According to r2SCAN+rVV10, monoclinic MoO<sub>2</sub>(10-1) on top of fcc Cu(110) has an interfacial work of separation of 1.23 J/m², a d<sub>min</sub> (film–substrate) of 1.93 Å and a ΔΦ (MoO<sub>2</sub> relative to Cu) of 1.71 eV.
At the r2SCAN+rVV10 level, tetragonal Nd<sub>2</sub>O<sub>2</sub>Te(101) on top of orthorhombic CaSO<sub>4</sub>(100) shows an interfacial work of separation of 0.489 J/m², a d<sub>min</sub> (film–substrate) of 2.26 Å and an interface dipole Δ of -0.786 eV.
At the r2SCAN+rVV10 level, tetragonal InGaSb<sub>2</sub>(100) [zincblende (110)] on top of rhombohedral KLaO<sub>2</sub>(10-14) shows an interfacial work of separation of 0.487 J/m², a d<sub>min</sub> (film–substrate) of 2.12 Å and an interface dipole Δ of 1.68 eV.
According to r2SCAN+rVV10, Heusler Co<sub>2</sub>MnGe(110) on top of orthorhombic Sc<sub>2</sub>Se<sub>3</sub>(001) (remark: this method failed a lab check: work of separation) has an interfacial work of separation of 1.78 J/m².
According to r2SCAN+rVV10, orthorhombic CaCl<sub>2</sub>(010) on top of rhombohedral Al<sub>2</sub>O<sub>3</sub>(0001) has an interfacial work of separation of 0.984 J/m², a d<sub>min</sub> (film–substrate) of 2.19 Å and an interface dipole Δ of 1.91 eV.
At the r2SCAN+rVV10 level, Cu2ZnGeS4(001) (I-42m) on a ZnP2(001) (P4_32_12) substrate shows an interfacial work of separation of 0.994 J/m², a d<sub>min</sub> (film–substrate) of 2.18 Å and an interface dipole Δ of -0.00211 eV.
At the r2SCAN+rVV10 level, tetragonal CuAlSe<sub>2</sub>(110) on top of spinel MgSc<sub>2</sub>S<sub>4</sub>(110) shows an interfacial work of separation of 0.620 J/m², a d<sub>min</sub> (film–substrate) of 2.30 Å and an interface dipole Δ of 0.835 eV.
At the r2SCAN+rVV10 level, P63/mmc Mg(0001) on Pnma CaSnO3(100) (remark: this method failed a lab check: work of separation) shows an interfacial work of separation of 2.38 J/m².
At the r2SCAN+rVV10 level, cubic GaP(110) on top of rhombohedral TiNb<sub>3</sub>O<sub>6</sub>(10-11) shows an interfacial work of separation of 0.948 J/m², a d<sub>min</sub> (film–substrate) of 1.97 Å and an interface dipole Δ of 0.988 eV.
According to r2SCAN+rVV10, the TaN(10−11) (ε-TaN type)–Cr(110) interface has an interfacial work of separation of 3.77 J/m², an interfacial work of adhesion (bounded above by 2γ of the metal) of 3.77 J/m², an equilibrium wetting angle θ<sub>eq</sub> of 78.3 deg and an interfacial spacing d of 1.53 Å.
At the r2SCAN+rVV10 level, I4/mmm TiGa3(001) on P4/nmm AgLaOS(001) (remark: this method failed a lab check: work of separation) shows an interfacial work of separation of 1.49 J/m².
At the r2SCAN+rVV10 level, orthorhombic Ag<sub>3</sub>Sn(100) on top of rhombohedral Sr<sub>3</sub>P<sub>2</sub>O<sub>8</sub>(0001) (remark: this method failed a lab check: work of separation) shows an interfacial work of separation of 0.419 J/m².